Calculated properties

At the r2SCAN+rVV10 shifted to the HSE06 gap level, KSbP2Se6 (P21) shows a refractive index at 589 nm (along b) of 2.95, a refractive index at 589 nm (at 22° from a) of 3.01 and a refractive index at 589 nm (at 24° from c) of 3.17.
At the r2SCAN+rVV10 shifted to the HSE06 gap level, C<sub>23</sub>H<sub>18</sub>Ag<sub>2</sub>N<sub>12</sub> (P1) shows a refractive index at 589 nm (at 28° from c) of 1.64, a refractive index at 589 nm (at 17° from a) of 1.77 and a refractive index at 589 nm (at 21° from b) of 1.96.
According to r2SCAN+rVV10 shifted to the HSE06 gap, Tl<sub>4</sub>Tb<sub>3</sub>YS<sub>8</sub> (R-3m) has a refractive index at 589 nm (across c) of 2.72 and a refractive index at 589 nm (along c) of 2.82.
According to r2SCAN shifted to the HSE06 gap, Li<sub>2</sub>Nb<sub>2</sub>SeS<sub>3</sub> (P3m1) has a refractive index at 589 nm (across c) of 4.99 and a refractive index at 589 nm (along c) of 3.25.
At the r2SCAN+rVV10 shifted to the HSE06 gap level, C<sub>18</sub>H<sub>14</sub>F<sub>4</sub>I<sub>2</sub>N<sub>2</sub>S<sub>2</sub> (P-1) shows a refractive index at 589 nm (along a) of 1.59, a refractive index at 589 nm (at 23° from b) of 1.98 and a refractive index at 589 nm (at 33° from c) of 2.08.
In experiments on Ca(IO3)2 (P21/c), the refractive index is 1.84 (lautarite, at 589 nm). At the r2SCAN shifted to the HSE06 gap level, lautarite calcium iodate (P2<sub>1</sub>/c) shows a refractive index at 589 nm (nearly perpendicular to the ab plane) of 1.86, a refractive index at 589 nm (along b) of 1.98 and a refractive index at 589 nm (at 6° from a) of 2.02.
At the r2SCAN+rVV10 shifted to the HSE06 gap level, RbTlGeOSe<sub>2</sub> (C2/m) shows a refractive index at 589 nm (perpendicular to the ab plane) of 2.35, a refractive index at 589 nm (along b) of 2.36 and a refractive index at 589 nm (along a) of 2.62.
At the r2SCAN shifted to the HSE06 gap level, stoiberite (Cu<sub>5</sub>V<sub>2</sub>O<sub>10</sub>) shows a refractive index at 589 nm (along b) of 2.33, a refractive index at 589 nm (nearly perpendicular to the ab plane) of 2.35 and a refractive index at 589 nm (at 5° from a) of 2.47.